Calculated properties

* WVO4 (space group Cmmm), -2% uniaxial strain along [100]: DFT (PBEsol) first-shell V bond distance (max.) 1.947 angstrom, average lateral strain 0.575 %
* HfO₄V (space group Pc), +2% (001) biaxial strain: DFT (PBEsol) first-shell V bond distance (max.) 2.276 angstrom, out-of-plane strain ε_⊥ for the (001) orientation -1.648 %
* C₅NbTa₂V₂ (space group Immm), +1.2% strain applied along the [010] axis: DFT (PBE) first-shell V bond distance (max.) 2.218 angstrom, average lateral strain -0.182 %
* VWC (space group Pmn21), +1.6% uniaxial strain along [100]: DFT (PBE) first-shell V bond distance (max.) 2.050 angstrom, average lateral strain -0.426 %
* MoSe₈Sn₂V (space group Pm), +1.6% (001) biaxial strain: rev-vdW-DF2 first-shell V bond distance (max.) 2.611 angstrom, out-of-plane strain ε_⊥ for the (001) orientation -2.083 %
* PVZr (space group Pnma), -1% (100) biaxial strain: DFT (r2SCAN) first-shell V bond distance (max.) 2.597 angstrom, out-of-plane strain ε_⊥ for the (100) orientation 0.750 %
* VRuO4 (space group Cmmm), +2% biaxial strain in the (001) plane: DFT (PBE) first-shell V bond distance (max.) 1.941 angstrom, out-of-plane strain ε_⊥ for the (001) orientation -1.702 %
* Se₄SnV (space group P2/m), +2.4% strain applied along the [001] axis: PBE+D3(BJ) first-shell V bond distance (max.) 2.519 angstrom, average lateral strain -0.872 %
* LiNaO₆V₂ (space group C2/c), -2% (001) biaxial strain: DFT (PBEsol) first-shell V bond distance (max.) 1.793 angstrom, out-of-plane strain ε_⊥ for the (001) orientation 0.955 %
* O₁₀Ta₃V (space group Pm), at a pressure of 5 GPa: DFT (PBEsol) first-shell V bond distance (max.) 2.021 angstrom, dilatation ΔV/V -2.356 %
* As₂Cl₂Na₃V (space group Fmm2): DFT (PBE) first-shell V bond distance (max.) 2.341 angstrom
* Ge₄ScV (space group F222), -1% (010) biaxial strain: DFT (PBE) first-shell V bond distance (max.) 2.924 angstrom, out-of-plane strain ε_⊥ for the (010) orientation 0.353 %